When AgZn₂InPo₄ (No. 121) is calculated with r2SCAN+rVV10, the shear modulus is 14 GPa and the Young's modulus is 37 GPa.

When the (111) facet of Zr₈C₂O (No. 12) is calculated with r2SCAN+rVV10, the work function is 3.4 eV.

We ran r²SCAN on TiRh₅ (No. 65) and found that its shear modulus is 138 GPa and its Young's modulus is 352 GPa.

When K2Ag4S3 (C2/m) is calculated with HSE06, the calculated least direct gap is 0.89 eV and the calculated band gap with spin-orbit coupling is 0.88 eV.